DFT results

Task: estimate the r2SCAN with HSE06 band edges result for a native Zn interstitial in smithsonite (ZnCO3) (remark: further charges may be stable).
Answer: unpaired electrons (charge +2) 0.00, unpaired electrons (charge +1) 1 and unpaired electrons (charge 0) 0.00

Task: estimate the r2SCAN+U result for a (11-23) slab of BiCr3(BO3)4 (space group R32) (terminated by O (out of BO), with half a layer of B, Bi, half a layer of O, O, O (out of 3 O), half a layer of Cr, BO, 2 O, half a layer of O and Cr beneath, from the bulk band edges).
Answer: ionization potential 5.79 eV

Q: What does DFT (r2SCAN) give for a (11-20) slab of Sc3NiAl3Ge2 (space group P-62m) (Al-terminated, with 2 Sc beneath)?
A: The work function is 3.20 eV.

Q: What does hybrid DFT (HSE06) give for H at an interstitial site in Y2WO6 (space group P212121)?
A: The transition level above valence band (+1/0) is 3.95 eV, the transition level below conduction band (+1/0) is 1.04 eV, the transition level above valence band (0/-1) is 4.72 eV and the transition level below conduction band (0/-1) is 0.27 eV.

Task: estimate the hybrid DFT (HSE06) result for Br on S's site in ZrS3 (space group P21/m) (site 2e at 0.74 0.25 0.45).
Answer: transition level above valence band (+1/0) 1.86 eV and transition level below conduction band (+1/0) 0.12 eV

Task: estimate the r2SCAN with HSE06 band edges result for a native Cu interstitial in CuAu-ordered CuInS2 (at the allowed chemical potentials that minimize its formation energy).
Answer: formation energy with Fermi level at valence band top (charge +1) 0.54 eV and formation energy with Fermi level at valence band top (charge 0) 1.66 eV

Q: What does DFT (r2SCAN) give for a (100) slab of RuSeS (space group P213) (SeS-terminated, with Ru beneath, from the bulk band edges)?
A: The electron affinity is 4.73 eV.

Task: estimate the r2SCAN with HSE06 band edges result for Sm on Zr's site in c-Zr3N4 (space group I-43d) (in equilibrium with the phases into which the crystal would decompose).
Answer: formation energy with Fermi level in mid gap 1.94 eV

Q: What does DFT (r2SCAN) give for the (0001) surface of Zr2SnC MAX phase (space group P63/mmc) (ending in Zr over C and, on the other side, ending in Sn over Zr)?
A: The mean surface energy is 1.94 J/m² and the mean tensile surface stress averaged over directions is 2.0 N/m.

Task: estimate the DFT (r2SCAN) result for a (101) slab of Ho3PON4 (space group I4/mcm) (terminated by half a layer of ON2, with Ho, N, HoP, N, Ho, ON2 and Ho beneath).
Answer: outer atoms move out from slab middle (N) -0.35 Å and outer atoms move out from slab middle (O) -0.27 Å

Q: What does hybrid DFT (HSE06) give for Li at an interstitial site in bixbyite In2O3?
A: The transition level above valence band (+1/0) is 2.57 eV and the transition level below conduction band (+1/0) is 0.03 eV.

Q: What does DFT (r2SCAN) give for a (100) slab of orthorhombic Sr2Ge (space group Pnma) (Sr-terminated, with Sr and 2 Ge beneath, from the bulk band edges)?
A: The electron affinity is 1.59 eV.

Q: What does DD-RSH-CAM give for N vacancy in GaAl3N4 (space group P-43m)?
A: The transition level above valence band (+3/+2) is 1.12 eV, the transition level below conduction band (+3/+2) is 4.37 eV, the transition level above valence band (+2/+1) is 1.38 eV, the transition level below conduction band (+2/+1) is 4.11 eV, the transition level above valence band (+1/0) is 4.52 eV and the transition level below conduction band (+1/0) is 0.97 eV.

Q: What does r2SCAN with HSE06 band edges give for interstitial Se in Cu2TiSe3 (space group C2/m) (in the growth that favours it most) (remark: further charges may be stable)?
A: The formation energy with Fermi level at valence band top (charge 0) is 2.39 eV.

Task: estimate the r2SCAN+rVV10 with HSE06 band edges result for a substitutional Te impurity at the As site in Sr3Si2As4 (space group C2/c) (8f (0.24, 0.43, 0.25)).
Answer: transition level above valence band (+1/0) 1.47 eV and transition level below conduction band (+1/0) 0.03 eV

Task: estimate the r2SCAN+rVV10 result for a (40-1) slab of Nb2Te3 (space group C2/m) (Te-terminated, with Te, Nb, Te and Nb beneath).
Answer: work function 5.01 eV

Q: What does r2SCAN+rVV10 give for Ba2Pd2Zn (space group R-3m)?
A: The formation energy is -0.48 eV per atom.

Q: What does r2SCAN+U give for La4V5Si4O22 (space group P-1)?
A: The net magnetic moment is 0.26 μB per atom.

Task: estimate the r2SCAN with HSE06 band edges result for O vacancy in Sn2O(SO4) (space group P-421c) (site 8e at 0.16 0.72 0.01) (remark: further charges may be stable; From another starting structure this defect rearranged the whole cell, so a lower form exists, its energies are upper limits, and its levels may be wrong).
Answer: transition level above valence band (+2/0) 0.75 eV and transition level below conduction band (+2/0) 3.85 eV

Q: What does hybrid DFT (HSE06) give for a N–Ba defect pair (N_O–Ba_Hf) in baddeleyite-type HfO2 (remark: the host may rearrange around Ba_Hf–N_O(+3))?
A: The transition level above valence band (+3/+2) is 1.26 eV and the transition level below conduction band (+3/+2) is 4.43 eV.

Q: What does DFT (r2SCAN) give for a dilute substitutional O impurity at the B site in AlB2-type ZrB2 (remark: with a chemical potential of -1.59 eV for the replaced atom)?
A: The heat of solution from its element is -0.11 eV.

Task: estimate the DFT (r2SCAN) result for a (0001) slab of hexagonal Y2O2S (space group P-3m1) (O-terminated, with Y beneath).
Answer: surface energy 1.07 J/m²

Task: estimate the DFT (r2SCAN) result for a (111) slab of Zr3Zn3N (space group Fd-3m) (Zn-terminated, with 3 Zr beneath).
Answer: work function 3.64 eV

Task: estimate the hybrid DFT (HSE06) result for a substitutional N impurity at the O site in Bi2O2Se (space group C2/c).
Answer: transition level above valence band (+3/+1) 0.71 eV, transition level below conduction band (+3/+1) 0.90 eV, transition level above valence band (+1/-1) 0.89 eV and transition level below conduction band (+1/-1) 0.72 eV